Calculated properties

| Crystal | Case | Method | Remark | Reaction energy ΔE for V_O (charge 0) + ½F2 → filled site (charge +1) with EF at the conduction band minimum (negative if favourable) [eV] | Reaction energy ΔE for V_O (charge +2) + ½F2 → filled site (charge +1) with EF at the conduction band minimum (negative if favourable) [eV] |
|---|---|---|---|---|---|
| F on O's site in amorphous InGaZnO4 of low density (5.53 g/cm³) | at an O site originally bonded to Ga at 1.85 Å, Zn at 1.87 Å, Zn at 1.97 Å | DFT-HSE06 | a learned potential made the glass; not checked against measurements; one site in one model | -4.78 | -4.32 |